According to DD-PBE0 on HSE06 geometries, an Al–Nb defect pair (AlHf–NbHf) in baddeleyite-type HfO$_{2}$ (charge -1, spin 1/2, about C1 symmetry, nucleus: O with 1 Nb at 2.02 Å and 2 Hf at 2.08 to 2.12 Å, 2.02 Å from the atom with the most spin) has an a$_{iso}$(¹⁷O) of 3.66 MHz, a ¹⁷O anisotropic HFCC A$_{aniso}$ (A∥ = A$_{iso}$ + 2A_aniso) of -3.73 MHz, a ¹⁷O C$_{Q}$ of -1.38 MHz and a spin density integrated over the atom's Voronoi cell of 0.029 electrons.
At the PBEsol on HSE06 geometries level, a C–La defect pair (CAl–LaAl) in alpha-Al$_{2}$O$_{3}$ in R-3c (charge 0, spin 1/2, about C1 symmetry, nucleus: O with 1 C at 1.42 Å and 3 Al at 1.90 to 2.11 Å, 1.42 Å from the atom with the most spin) shows an a$_{iso}$(¹⁷O) of -35.1 MHz, a ¹⁷O anisotropic HFCC A$_{aniso}$ (A∥ = A$_{iso}$ + 2A_aniso) of -10.1 MHz, a ¹⁷O C$_{Q}$ of -7.16 MHz and a spin density integrated over the atom's Voronoi cell of 0.056 electrons.